{"formula": "4H-CSi", "sg": "P63mc", "case": "Si-site Ge adjacent to H in an interstitial position, 4H polytype, charge 0, spin 1/2, on the quasi-cubic site of Si, about Cs symmetry, nucleus: C with 3 Si at 1.87 to 1.90 Å, 1 Ge at 1.96 Å and 1 H at 2.11 Å, 2.11 Å from the atom with the most spin, mean of 2 alike", "xc": "DFT-HSE06", "remark": "this charge is never the stable one", "isotropic ¹³C hyperfine coupling constant [MHz]": 21.1, "dipolar ¹³C hyperfine coupling constant T (A∥ = a_iso + 2T) [MHz]": 3.82, "net unpaired spin inside the atomic Voronoi polyhedron [electrons]": 0.035, "Ns↑ − Ns↓ in the atom's PAW sphere [electrons]": 0.004, "PAW-sphere p spin population of the atom [electrons]": 0.017}